* MgSnAs2 (P-4m2): HSE06+D3 formation energy -0.33 eV/atom
* Mn13Ge2I24 (P-3): r²SCAN+U+rVV10 formation energy -0.67 eV/atom
* Cd$_{8}$K$_{16}$OTe$_{15}$ (Pmc2$_{1}$, no. 26): r²SCAN+rVV10 formation energy -1.03 eV/atom
* VLiRb$_{2}$O$_{4}$ (F-43m, no. 216): r²SCAN+U formation energy -2.29 eV/atom
* NbTaC$_{2}$ (R-3m, no. 166): r²SCAN+rVV10 formation energy -0.70 eV/atom
* RuNbSi$_{2}$ (Immm, no. 71): r2SCAN formation energy -0.64 eV/atom
* Sc2TiC2Bi2 (R-3m): r²SCAN+D4 formation energy -0.66 eV/atom
* MoWO$_{6}$ (R3, no. 146): r2SCAN formation energy -2.17 eV/atom
* Au$_{2}$NbTa (P4mm, no. 99): r2SCAN formation energy -0.11 eV/atom
* Nb$_{2}$S (P4/nmm, no. 129): PBEsol formation energy -0.72 eV/atom
* Ga2Ge2S5 (Pna21): r2SCAN formation energy -0.56 eV/atom
* Ba2ZnHfGeO3 (P4/nmm): r2SCAN formation energy -2.39 eV/atom
* BaSc4Fe2Sb2 (P4/mmm): r2SCAN formation energy -0.58 eV/atom
* PdGe$_{11}$O$_{24}$ (P1, no. 1): r²SCANh formation energy -1.67 eV/atom
* MnKP$_{3}$O$_{9}$ (P-6c2, no. 188): r²SCAN+U formation energy -2.48 eV/atom
* Sr2CoRuO6 (C2/m): r2SCAN formation energy -2.08 eV/atom
* Pd$_{4}$Sb (C2/m, no. 12): r2SCAN formation energy -0.33 eV/atom
* TaKN$_{2}$ (R-3m, no. 166), ISPIN = 1: r²SCAN+rVV10 formation energy -1.08 eV/atom
* CaFr$_{2}$At$_{4}$ (I4/mmm, no. 139): r²SCAN+rVV10 formation energy -1.55 eV/atom
* Ga$_{4}$Zn$_{2}$Ir$_{2}$Co$_{3}$ (P-3m1, no. 164): PBEsol formation energy -0.24 eV/atom
* NbSb31O48 (P1): r²SCANh formation energy -1.40 eV/atom
* WAlO$_{4}$ (P-42$_{1}$m, no. 113): r²SCAN+U formation energy -2.62 eV/atom
* Ti$_{5}$Zn$_{2}$N$_{4}$ (R-3m, no. 166), ISPIN = 1: r2SCAN formation energy -1.47 eV/atom
* Mo$_{5}$CrIn$_{2}$S$_{6}$ (Pm, no. 6): r²SCAN+rVV10 formation energy -0.57 eV/atom
* Al3SbTe3 (Pc): r²SCAN+rVV10 formation energy -0.44 eV/atom
* WBa$_{3}$Rb$_{5}$Sb$_{3}$O$_{16}$ (P1, no. 1): r2SCAN formation energy -2.16 eV/atom
* Mg$_{4}$TeSe$_{3}$ (P3m1, no. 156): r²SCAN+rVV10 formation energy -1.33 eV/atom
* ZrHf$_{2}$LuN$_{5}$ (Cmc2$_{1}$, no. 36): r2SCAN formation energy -1.93 eV/atom
* LiTaO$_{3}$ (lithium tantalate) (Pnma, no. 62): HSE06 formation energy -2.69 eV/atom; vs lab value: LiTaO3 (hexagonal, R3c): formation enthalpy -1419.2 kJ/mol (298 K)
* Pt$_{3}$Co$_{2}$Nb$_{10}$ (Pmn2$_{1}$, no. 31): r2SCAN formation energy -0.36 eV/atom
* KSr3Ir8 (R32): r2SCAN formation energy -0.20 eV/atom
* FeAlN2 (Pna21): r2SCAN formation energy -0.83 eV/atom